DFT results

compound; case; theory; remark; result
pristine Cu(111); "reaction [C4H9S]* + Hf(NO3)4 → NO3* + [C4H9S]Hf(NO3)3 at a full inhibitor layer of butanethiol (bound by BuSH → C4H9S* + ½ H2; 6.1 per nm²), less one molecule per cell,, 10 Pa gas pressure, 1.48 nm² cell"; transition-state theory on rev-vdW-DF2//r2SCAN+rVV10; "not checked against measurements; from a constrained structure, not a true saddle; the adsorbed precursor is ionized, so this holds only at about one per cell; the products lie above the transition state; with estimated vibrations"; "log10 of the net rate per site in s⁻¹, ignoring competing reactions (150 °C) -21.9; log10 of the net rate per site in s⁻¹, ignoring competing reactions (250 °C) -17.9; log10 of the net rate per site in s⁻¹, ignoring competing reactions (350 °C) -15.2"
pristine Mo(110); "reaction C6H13* + H2 → C6H14 + H* at a full inhibitor layer of hexanethiol (bound by HexSH → C6H13* + S* + ½ H2; 2.6 per nm²), 10 Pa gas pressure, 1.54 nm² cell"; transition-state theory on r2SCAN+rVV10; "this method missed its lab check on layers' densities and losses; the loss may only thin the layer"; "log10 of the net rate per site in s⁻¹, ignoring competing reactions (150 °C) -0.7; log10 of the net rate per site in s⁻¹, ignoring competing reactions (250 °C) 1.3; log10 of the net rate per site in s⁻¹, ignoring competing reactions (350 °C) 1.6; log10 of the net rate per site in s⁻¹, ignoring competing reactions (450 °C) 1.8"
non-crystalline Al2O3 with 7.2 surface OH groups per square nanometer; "reaction O-H* + MoO2Cl2 → O-MoO2Cl* + HCl at a full inhibitor layer of butylphosphonic acid (bound by BuPO3H2 + OH* → PC4H10O3* + H2O; 5.4 per nm²), less one molecule per cell,, 10 Pa gas pressure, 1.11 nm² cell"; transition-state theory on r2SCAN+rVV10; "not checked against measurements; a higher saddle may lie on the way; one patch of a glass that a learned potential made; the reference layer relaxed to a lower form; the slab has a lower form; with estimated vibrations"; "log10 of the net rate per site in s⁻¹, ignoring competing reactions (250 °C) 1.2; log10 of the net rate per site in s⁻¹, ignoring competing reactions (400 °C) 0.6; log10 of the net rate per site in s⁻¹, ignoring competing reactions (550 °C) 0.3"
hydroxylated monoclinic ZrO2(-111), with 4.5 bridging OH per nm²; "reaction O-H* + Hf(NMe2)4 → O-Hf(NMe2)3* + HNMe2 (Hf(NMe2)4 = tetrakis(dimethylamido)hafnium) at a full inhibitor layer of ethanol (bound by EtOH + OH* → C2H5O* + H2O; 4.5 per nm²), less one molecule per cell,, 1.33 nm² cell, gas at 10 Pa"; transition-state theory on HSE06-D3(BJ)//r2SCAN+rVV10; "not checked against measurements; with estimated vibrations"; "log10 of the net rate per site in s⁻¹, ignoring competing reactions (150 °C) 4.1; log10 of the net rate per site in s⁻¹, ignoring competing reactions (250 °C) 4.1; log10 of the net rate per site in s⁻¹, ignoring competing reactions (350 °C) 3.7"
bare TiN(100) slab; "reaction [C4H9O3P]H* + Hf(NMe2)4 → [C4H9O3P]Hf(NMe2)3* + HNMe2 (Hf(NMe2)4 = tetrakis(dimethylamido)hafnium) at a full inhibitor layer of butylphosphonic acid (bound by BuPO3H2 → PC4H10O3* + ½ H2; 5.6 per nm²), less one molecule per cell,, 10 Pa gas pressure, 1.78 nm² cell"; transition-state theory on r2SCAN+rVV10; "not checked against measurements; an unconfirmed saddle; with estimated vibrations"; "log10 of the net rate per site in s⁻¹, ignoring competing reactions (150 °C) -18.3; log10 of the net rate per site in s⁻¹, ignoring competing reactions (250 °C) -16.3; log10 of the net rate per site in s⁻¹, ignoring competing reactions (350 °C) -14.8"
Cl-terminated α-cristobalite SiO2(101) (4.9 Cl/nm²); reaction Cl* + SiMe3(NMe2) → NMe2* + SiMe3Cl (SiMe3(NMe2) = (dimethylamino)trimethylsilane), 10 Pa gas pressure, 1.63 nm² cell; transition-state theory on optB88-vdW//r2SCAN+rVV10; r2SCAN+rVV10 missed its lab check on sticking probabilities; "log10 of the net rate per site in s⁻¹, ignoring competing reactions (150 °C) -17.3; log10 of the net rate per site in s⁻¹, ignoring competing reactions (250 °C) -14.7; log10 of the net rate per site in s⁻¹, ignoring competing reactions (350 °C) -12.8; log10 of the net rate per site in s⁻¹, ignoring competing reactions (450 °C) -11.5"
bare Ru(0001); reaction CoCp(CO)2 → Co(C5H5)(CO)* + CO* (CoCp(CO)2 = dicarbonyl(cyclopentadienyl)cobalt), 1.01 nm² cell, gas at 10 Pa; transition-state theory on optB88-vdW//r2SCAN+rVV10; "r2SCAN+rVV10 missed its lab check on sticking probabilities; an upper limit; no saddle was found"; "log10 of the net rate per site in s⁻¹, ignoring competing reactions (150 °C) 4.3; log10 of the net rate per site in s⁻¹, ignoring competing reactions (250 °C) 4.2; log10 of the net rate per site in s⁻¹, ignoring competing reactions (350 °C) 4.2; log10 of the net rate per site in s⁻¹, ignoring competing reactions (450 °C) 4.2"
amorphous MoO3 with 4.1 × 10¹⁴ OH/cm² (model of Mo native oxide); reaction O-H* + Si(nPr)(OMe)3 → O-Si(nPr)(OMe)2* + MeOH (Si(nPr)(OMe)3 = trimethoxy(propyl)silane), 10 Pa gas pressure, 1.46 nm² cell; transition-state theory on HSE06-D3(BJ)//r2SCAN+rVV10; "r2SCAN+rVV10 missed its lab check on sticking probabilities; a lower path may exist; one patch of a glass that a learned potential made"; "log10 of the net rate per site in s⁻¹, ignoring competing reactions (150 °C) -3.3; log10 of the net rate per site in s⁻¹, ignoring competing reactions (250 °C) -3.4; log10 of the net rate per site in s⁻¹, ignoring competing reactions (350 °C) -3.4; log10 of the net rate per site in s⁻¹, ignoring competing reactions (450 °C) -3.5"
pristine W(110); "reaction Hf(NMe2)4 → C8H23HfN4* + H* (by C-H scission; Hf(NMe2)4 = tetrakis(dimethylamido)hafnium) at a full inhibitor layer of trimethylamine (bound by NMe3 → C3H8N* + ½ H2; 3.4 per nm²), less one molecule per cell,, 10 Pa gas pressure, 1.48 nm² cell"; transition-state theory on r2SCAN+rVV10; "not checked against measurements; assumes that the H is carried off; with estimated vibrations"; "log10 of the net rate per site in s⁻¹, ignoring competing reactions (150 °C) -4.9; log10 of the net rate per site in s⁻¹, ignoring competing reactions (250 °C) -5.3; log10 of the net rate per site in s⁻¹, ignoring competing reactions (350 °C) -5.5"
non-crystalline Ta2O5 with 4.7 surface OH groups per square nanometer; "reaction C5H7O2* + H2O → Hacac + OH* at a full inhibitor layer of acetylacetone (enol) (bound by Hacac + OH* → C5H7O2* + H2O; 3.1 per nm²), 10 Pa gas pressure, 1.27 nm² cell"; transition-state theory on optB88-vdW//r2SCAN+rVV10; "r2SCAN+rVV10 missed its lab check on layers' densities and losses; one patch of a glass that a learned potential made; the loss may only thin the layer; the slab has a lower form; the top comes before the co-reactant splits; with estimated vibrations"; "log10 of the net rate per site in s⁻¹, ignoring competing reactions (150 °C) -5.9; log10 of the net rate per site in s⁻¹, ignoring competing reactions (250 °C) -3.3; log10 of the net rate per site in s⁻¹, ignoring competing reactions (350 °C) -1.6; log10 of the net rate per site in s⁻¹, ignoring competing reactions (450 °C) -0.3"
a-Si3N4 with 4.3 NH2/nm² and 4.3 NH/nm²; "reaction N-H* + WCl5 → N-WCl4* + HCl at a full inhibitor layer of acetic acid (bound by AcOH + NH2* → C2H3O2* + NH3; 4.3 per nm²), 10 Pa gas pressure, 1.16 nm² cell"; transition-state theory on r2SCAN+rVV10; "not checked against measurements; its edge-sharing tetrahedra may be unusually reactive; one patch of a glass that a learned potential made; the slab has a lower form; with estimated vibrations"; "log10 of the net rate per site in s⁻¹, ignoring competing reactions (250 °C) -8.5; log10 of the net rate per site in s⁻¹, ignoring competing reactions (400 °C) -7.1; log10 of the net rate per site in s⁻¹, ignoring competing reactions (550 °C) -6.1"
non-crystalline TiO2 with 4.1 surface OH groups per square nanometer; "reaction [C6H6N]* + MoO2Cl2 → Cl* + [C6H6N]MoO2Cl at a full inhibitor layer of aniline (bound by aniline + OH* → C6H6N* + H2O; 2.7 per nm²), 10 Pa gas pressure, 1.46 nm² cell"; transition-state theory on optB88-vdW//r2SCAN+rVV10; "not checked against measurements; an unconfirmed saddle; one patch of a glass that a learned potential made; with estimated vibrations"; "log10 of the net rate per site in s⁻¹, ignoring competing reactions (250 °C) 3.8; log10 of the net rate per site in s⁻¹, ignoring competing reactions (400 °C) 3.8; log10 of the net rate per site in s⁻¹, ignoring competing reactions (550 °C) 3.2"
pristine Pt(111); reaction Ru(chd)(CO)3 → Ru(chd)(CO)2* + CO* (Ru(chd)(CO)3 = tricarbonyl(1,3-cyclohexadiene)ruthenium), 10 Pa gas pressure, 1.07 nm² cell; transition-state theory on optB88-vdW//r2SCAN+rVV10; "r2SCAN+rVV10 missed its lab check on sticking probabilities; a lower path may exist; its electronic state is in doubt; the adsorbed molecule has a nearly broken bond"; "log10 of the net rate per site in s⁻¹, ignoring competing reactions (150 °C) 4.2; log10 of the net rate per site in s⁻¹, ignoring competing reactions (250 °C) 4.2; log10 of the net rate per site in s⁻¹, ignoring competing reactions (350 °C) 4.1; log10 of the net rate per site in s⁻¹, ignoring competing reactions (450 °C) 4.1"
amorphous HfO2 with 6.7 OH per nm²; "reaction O-H* + HfCp(NMe2)3 → O-Hf(C5H5)(NMe2)2* + HNMe2 (HfCp(NMe2)3 = (cyclopentadienyl)tris(dimethylamido)hafnium) at a full inhibitor layer of (dimethylamino)trimethylsilane (bound by SiMe3(NMe2) + H* → SiC3H9* + C2H7N; 2.5 per nm²), less one molecule per cell,, 1.19 nm² cell, gas at 10 Pa"; transition-state theory on optB88-vdW//r2SCAN+rVV10; "not checked against measurements; one patch of a glass that a learned potential made; with estimated vibrations"; "log10 of the net rate per site in s⁻¹, ignoring competing reactions (150 °C) -0.7; log10 of the net rate per site in s⁻¹, ignoring competing reactions (250 °C) -1.5; log10 of the net rate per site in s⁻¹, ignoring competing reactions (350 °C) -2.4"
pristine Co(0001); "reaction MoO2Cl2 → MoO2Cl* + Cl* at a full inhibitor layer of aniline (bound by aniline → C6H6N* + ½ H2; 2.0 per nm²), less one molecule per cell,, 10 Pa gas pressure, 1.47 nm² cell"; transition-state theory on optB88-vdW//r2SCAN+rVV10; "not checked against measurements; from a constrained structure, not a true saddle; the product can fall back, so it assumes a further step that takes 1 s; with estimated vibrations"; "log10 of the net rate per site in s⁻¹, ignoring competing reactions (250 °C) 0.3; log10 of the net rate per site in s⁻¹, ignoring competing reactions (400 °C) 0.2; log10 of the net rate per site in s⁻¹, ignoring competing reactions (550 °C) 0.2"